r2SCAN gives Mn₂₄Fe₅ (Fmm2) a density of 6.69 g/cm³, an energy above competing phases of 120 meV/atom, a cohesive energy of 3.36 eV/atom and a states at Fermi level of 0.82 per eV per atom. r2SCAN+rVV10 gives LaBi₂O₄Cl (P4/mmm) a density of 7.76 g/cm³, an energy above competing phases of -40 meV/atom and a cohesive energy of 5.00 eV/atom. r2SCAN gives SrGa₂O₄ (Pnma) a density of 6.28 g/cm³, an energy above competing phases of 101 meV/atom and a cohesive energy of 5.05 eV/atom. Experiment gives SiTe2 (CdI2 type, P-3m1) a density of 4.39 g/cm³ (pycnometry). optB86b-vdW predicts that SiTe₂ (R3̄m) has a density of 5.63 g/cm³, an energy above competing phases of 79 meV/atom and a states at Fermi level of 0.56 per eV per atom. Experiment gives CdP2 (tetragonal) a density of 4.19 g/cm³. r2SCAN+D4 gives CdP₂ (P3̄m1) a density of 4.45 g/cm³, an energy above competing phases of 303 meV/atom and a states at Fermi level of 0.16 per eV per atom. r2SCAN predicts that MgAgIn₂ (I4/mmm) has a density of 6.96 g/cm³, an energy above competing phases of 24 meV/atom, a cohesive energy of 2.44 eV/atom and a states at Fermi level of 0.30 per eV per atom. Measurements on CuAu (tetra-auricupride, P4/mmm) find a density of 15.03 g/cm³. r2SCAN predicts that L10 CuAu (P4/mmm) has a density of 14.89 g/cm³, an energy above competing phases of -7 meV/atom, a cohesive energy of 3.71 eV/atom and a states at Fermi level of 0.28 per eV per atom. r2SCAN+rVV10 gives Ga₃SiCN₃ (Pm) a density of 5.51 g/cm³, an energy above competing phases of 42 meV/atom and a cohesive energy of 5.15 eV/atom. r2SCAN gives Sc₂Mg₃Ni₂ (Cmmm) a density of 3.48 g/cm³, an energy above competing phases of -8 meV/atom, a cohesive energy of 3.49 eV/atom and a states at Fermi level of 0.50 per eV per atom. r2SCAN predicts that Nd₂MgGe₂ (P4/mbm) has a density of 6.22 g/cm³, an energy above competing phases of -30 meV/atom and a states at Fermi level of 0.33 per eV per atom. r2SCAN+rVV10 gives Zn₃InAlSe₆ (R3) a density of 5.04 g/cm³, an energy above competing phases of 20 meV/atom and a cohesive energy of 3.34 eV/atom. r2SCAN predicts that GdRuPO (P4/nmm) has a density of 7.95 g/cm³, an energy above competing phases of -78 meV/atom, a cohesive energy of 6.33 eV/atom and a states at Fermi level of 0.30 per eV per atom.